DFT results

TaNb2CN2 in Imm2 by r2SCAN → electronic density of states near the Fermi level (within about 0.2 eV) 0.345 states/eV per atom